Compound; Space group; System; Method; Remark; Smallest-magnitude principal value of the ²⁹Si hyperfine tensor [MHz]; ²⁹Si principal hyperfine coupling constant (intermediate in magnitude) [MHz]; ²⁹Si A-tensor eigenvalue of greatest magnitude [MHz]
4H-silicon carbide; P63mc; Ca on the Si site, 4H polytype, charge -1, spin 1/2, on the quasi-cubic site of Si, about Cs symmetry, nucleus: Si with 4 C at 1.85 to 1.89 Å, 4.44 Å from the atom with the most spin, mean of 2 alike; HSE06; "rough, as it's sensitive to the k-mesh; the isotropic part lacks core polarization"; -0.32; -0.49; -7.97
alpha-quartz SiO2; P3221; C on Si's site next to Zr on Si's site, charge +1, spin 1/2, about C1 symmetry, nucleus: Si with 4 O at 1.61 to 1.62 Å, 3.91 Å from the atom with the most spin; HSE06; the isotropic part lacks core polarization; 0.58; 1.29; 1.37
beta-silicon nitride; -; Si-Ti pair (Si_{N}–Ti_{Si}), charge 0, spin 1/2, on the N site with 3 Si at a mean 1.73 Å, about Cs symmetry, nucleus: Si with 4 N at 1.71 to 1.75 Å, 3.48 Å from the atom with the most spin, mean of 2 alike; HSE06; the isotropic part lacks core polarization; -11.6; -11.9; -14.3
diamond cubic silicon; Fd-3m; N-S pair (N_{Si}–S_{Si}), charge 0, spin 1/2, about C3v symmetry, nucleus: Si with 4 Si at 2.35 to 2.36 Å, 3.84 Å from the atom with the most spin, mean of 3 alike; HSE06; "the cell is far too small for this state; sensitive to the k-mesh; the isotropic part lacks core polarization"; -12.1; -12.2; -13.6
zinc-blende SiGe; F-43m; Pt on Si's site, an ordered alloy, charge +1, spin 1/2, about C3v symmetry, nucleus: Si with 4 Ge at 2.40 Å, 7.92 Å from the atom with the most spin, mean of 3 alike; HSE06; "sensitive to the k-mesh; rough, as it's sensitive to the k-mesh; the isotropic part lacks core polarization"; -2.12; -2.24; -5.89
hafnium orthosilicate; I41/amd; Ti on the Hf site, charge -1, spin 1/2, about D2d symmetry, nucleus: Si with 4 O at 1.61 to 1.63 Å, 3.6 Å from the atom with the most spin, mean of 4 alike; HSE06; the isotropic part lacks core polarization; 0.54; 0.72; 1.41